Simulation summary

r2SCAN+rVV10 run on Ag15InSn7TcSe8S16 (P1) finished: mean atomic volume = 24.9 Å3/atom
DD-r2SCANH with spin-orbit coupling run on SiAsSe (C2, monoclinic) finished: lowest direct band-to-band transition energy minus band gap in DD-r2SCANH = 0.10 eV
r2SCAN+rVV10 run on LiSr4BiTe3 (Pnma), neutral Te vacancy, Te-rich finished: formation energy = 4.64 eV
r2SCAN run on CoFe3Zr2 (R-3m, rhombohedral), (20-25)-oriented surface finished: electron work function = 3.78 eV
r2SCAN+rVV10 run on ZnRb2SiTe2Se2 (P-421m, tetragonal) finished: computed minimum vertical gap between the valence and conduction bands = 1.87 eV
derived from a search for surface states (r2SCAN+rVV10) run on BeCdSe2 (P41212, tetragonal) finished: surface band gap as a percentage of the bulk gap at the semi-local level = 100 %
r2SCAN run on B2 CoZr finished: r.m.s. velocity on the Fermi surface = 5.64 10⁵ m/s, ħω_p,a = 5.11 eV, plasma frequency along the b axis = 5.11 eV, plasma energy along the c direction = 5.11 eV
r2SCAN run on Hf4Mg4Sc8As15Te (P4mm, tetragonal) finished: ρ = 6.05 g/cm³, formation energy with respect to competing phases = 54 meV/atom, cohesive energy per atom = 4.67 eV atom⁻¹, DOS(EF) = 0.14 per eV per atom
r2SCAN run on Pd4Ni5Zr3 (P-3m1, trigonal) finished: bulk modulus K = 187 GPa
PBEsol run on Pd2Os2Hf3 (I4/mmm, tetragonal) finished: bulk modulus K = 214 GPa
r2SCAN run on PtCu6O8 (Immm, orthorhombic) finished: formation energy = -0.70 eV atom⁻¹
r2SCAN+rVV10 run on Ga19K13S32 (P1, triclinic) finished: computed electronic band gap = 2.84 eV
r2SCAN+rVV10 run on BaCrP (P4/nmm) finished: exfoliation energy normalised by in-plane area = 35.0 meV Å⁻², exfoliation energy excluding the vdW contribution = 26.0 meV Å⁻²
r2SCAN run on Zn4Li13N7 (R-3m, rhombohedral) finished: ρ = 3.09 g/cm³, formation energy with respect to competing phases = 9 meV/atom, cohesive energy per atom = 2.96 eV atom⁻¹
HSE06 run on Sn2RaO5 (Cmce, orthorhombic) finished: formation energy = -1.90 eV atom⁻¹
a fit to the RPA's screening (on r2SCAN's bands) run on Ga12BiAs11 (P3m1) finished: screening parameter = 1.18 Å⁻¹
r2SCAN run on eta-Co3Mo3N finished: maximum local magnetic moment = 1.96 μB, net magnetization = 0.84 T, absolute spin polarisation at the Fermi level = 49 %, energy gain of the FM state over the most stable alternative spin configuration = 83.8 meV per magnetic atom
HSE06 run on GaBiS3 (P-3m1, trigonal) finished: computed minimum vertical gap between the valence and conduction bands = 1.01 eV
r2SCAN run on Cu8NbZr3Si8 (P4/mmm, tetragonal) finished: mean atomic volume = 14.1 Å3/atom
the study of doping limits (r2SCAN+rVV10, against HSE06's band edges) run on PtY6Cl10 (P-1, triclinic) finished: p-type doping limit above the VBM = -0.73 eV
HSE06 run on AgBa2Li3Te4 (P-3m1, trigonal) finished: computed electronic band gap = 2.46 eV
HSE06 run on CaTiB2O6 (R-3, rhombohedral) finished: computed electronic band gap = 4.91 eV
r2SCAN+rVV10 run on ordered Sr0.5Ca0.5NiBN (Pmma, orthorhombic) finished: mean atomic volume = 12.3 Å3/atom
r2SCAN run on Ba2Nb2O5N (Cmcm) finished: formation energy = -2.81 eV atom⁻¹